First-principles data

r2SCAN gives BaF2 (Fm-3m) (fluorite-type structure, in tension along [100], other stresses relaxed) a dilatation at 15% applied strain in tension of 5.5 %.
r2SCAN predicts that AuAl2 (Fm-3m) (fluorite structure, (111)[11-2] shear, other stress components relaxed) (remark: past the first instability in r2SCAN) has a relative volume change at 21% shear strain of 0.8 %, a relative volume change at 24.5% shear strain of 1.4 %, a relative volume change at 28% shear strain of 2.2 % and a relative volume change at 31.5% shear strain of 3.5 %.
r2SCAN predicts that an ordered alloy with Cd on 1 of 16 Mo sites in Mo (Im-3m) (neutral Mo15Cd cell of symmetry Pm-3m, in tension along [100], other stresses relaxed) has a dilatation at 1% applied strain in tension of 0.4 %, a dilatation at 2.5% applied strain in tension of 1.0 %, a dilatation at 5% applied strain in tension of 2.1 %, a dilatation at 7.5% applied strain in tension of 3.0 %, a dilatation at 10% applied strain in tension of 3.8 % and a dilatation at 11.2% applied strain in tension of 4.0 %.
r2SCAN gives TaSi2 (P6222) (C40-type, [0001] tensile loading, transverse and shear stresses relaxed) a dilatation at 1% applied strain in tension of 0.6 %, a dilatation at 2.5% applied strain in tension of 1.4 %, a dilatation at 5% applied strain in tension of 2.8 %, a dilatation at 7.5% applied strain in tension of 4.2 %, a dilatation at 10% applied strain in tension of 5.9 % and a dilatation at 12.5% applied strain in tension of 7.7 %.
PBEsol predicts that Fe (Im-3m) (pure shear stress on the (123) plane in the [-1-11] direction) has a relative volume change at 18.7% shear strain of 1.5 %, a relative volume change at 21% shear strain of 1.7 % and a relative volume change at 24.5% shear strain of 2.1 %.
r2SCAN predicts that AlAs (F-43m) (biaxial tension, εxx = εyy, σzz = 0, z ⊥ (100)) has a dilatation (V − V0)/V0 at ε_biaxial = 12% of 9.1 %, a dilatation (V − V0)/V0 at ε_biaxial = 14% of 10.0 %, a dilatation (V − V0)/V0 at ε_biaxial = 16% of 10.9 %, a dilatation (V − V0)/V0 at ε_biaxial = 18% of 11.4 %, a dilatation (V − V0)/V0 at ε_biaxial = 20% of 10.7 % and a dilatation (V − V0)/V0 at ε_biaxial = 22% of 9.6 %.
r2SCAN gives CoSi2 (Fm-3m) (fluorite-type, (001)[110] shear at a fixed equitriaxial tension of 2 GPa, other stresses relaxed, stresses and strains counted from the hydrostatic state) (remark: past the first instability in r2SCAN) a relative volume change at 14% shear strain of 0.6 %.
r2SCAN gives CoAl (Pm-3m) (pure shear stress on the (112) plane in the [-1-11] direction) a relative volume change at 21% shear strain of 1.8 %, a relative volume change at 24.5% shear strain of 2.2 %, a relative volume change at 28% shear strain of 2.6 %, a relative volume change at 31.5% shear strain of 2.9 % and a relative volume change at 35% shear strain of 3.3 %.